Calculated properties

crystal, case, functional, remark, result
clean W(110) surface, "reaction WCl5 → WCl4* + Cl* at a full inhibitor layer of butanethiol (bound by BuSH → C4H9S* + ½ H2; 6.1 per nm²), surface cell area 1.48 nm²", rev-vdW-DF2//r2SCAN+rVV10, "not checked against measurements; the inhibitors move aside, over an unknown barrier", ΔEr for forming the adsorbed products from the non-interacting reactants 0.77 eV
"methylated amorphous SiO2 as a model for SiOCH, with 2.8 Si–CH3 nm⁻² and 1.4 OH nm⁻²", "reaction C2H3O2* + N2H4 → AcOH + NHNH2* at a full inhibitor layer of acetic acid (bound by AcOH + OH* → C2H3O2* + H2O; 0.7 per nm²), surface cell area 1.45 nm²", optB88-vdW//r2SCAN+rVV10, r2SCAN+rVV10 missed its lab check on layers' densities and losses; one patch of a glass that a learned potential made; the slab may have a lower form, ΔEr for forming the adsorbed products from the non-interacting reactants -0.15 eV; reaction energy between isolated reactants and isolated products 0.41 eV; gaseous product desorption energy 0.56 eV
"model native oxide of copper, Cu2O(100) with 5.6 bridging OH per nm², holding the surface product of O-H* + MoF6 → O-MoF5* + HF", "reaction MoF5* + H2 → MoHF4* + HF, surface cell area 1.43 nm²", r2SCAN+rVV10, not checked against measurements; the precursor's own reaction is doubtful, ΔEr for forming the adsorbed products from the non-interacting reactants 0.89 eV
"hydroxylated monoclinic HfO2(-111), with 2.3 terminal OH and 2.3 bridging OH per nm²", "reaction Ru(tmm)(CO)3 → RuC7H6O3* (in which the surface's O-H bond parts; Ru(tmm)(CO)3 = tricarbonyl(trimethylenemethane)ruthenium) at a full inhibitor layer of (dimethylamino)trimethylsilane (bound by SiMe3(NMe2) + H* → SiC3H9* + C2H7N; 3.1 per nm²), 1.31 nm² cell", rev-vdW-DF2//r2SCAN+rVV10, not checked against measurements; other bonds change too, ΔEr for forming the adsorbed products from the non-interacting reactants 3.02 eV
clean Cu(111) surface, "reaction [C3H7O]* + HfCp(NMe2)3 → NMe2* + [C3H7O]Hf(C5H5)(NMe2)2 (HfCp(NMe2)3 = (cyclopentadienyl)tris(dimethylamido)hafnium) at a full inhibitor layer of isopropanol (bound by iPrOH → C3H7O* + ½ H2; 3.4 per nm²), less one molecule per cell,, surface cell area 1.48 nm²", rev-vdW-DF2//r2SCAN+rVV10, not checked against measurements, ΔEr for forming the adsorbed products from the non-interacting reactants -0.76 eV; reaction energy between isolated reactants and isolated products -0.05 eV
amorphous Al2O3 with 7.2 OH per nm², "reaction O-H* + MoO2Cl2 → O-MoO2Cl* + HCl at a full inhibitor layer of (dimethylamino)dimethyl(octyl)silane (bound by SiMe2(nOct)(NMe2) + H* → SiC10H23* + C2H7N; 2.7 per nm²), 1.11 nm² cell", ωB97M-V//r2SCAN+rVV10, not checked against measurements; one patch of a glass that a learned potential made; the slab has a lower form, reaction energy between isolated reactants and isolated products -0.05 eV
Si(110) surface with each topmost Si atom capped by one hydrogen atom, "reaction Si-H* + GeCl4 → Si-Cl* + GeHCl3, surface cell area 1.25 nm²", optB88-vdW//r2SCAN+rVV10, not checked against measurements, ΔEr for forming the adsorbed products from the non-interacting reactants -0.85 eV; reaction energy between isolated reactants and isolated products -0.42 eV; gaseous product desorption energy 0.43 eV
0.25 ML O(hcp)/Ru(0001) in the (2×2) phase, "reaction [C4H9S]* + HfCl4 → Cl* + [C4H9S]HfCl3 at a full inhibitor layer of butanethiol (bound by BuSH → C4H9S* + ½ H2; 5.7 per nm²), surface cell area 1.76 nm²", optB88-vdW//r2SCAN+rVV10, not checked against measurements, reaction energy between isolated reactants and isolated products 1.85 eV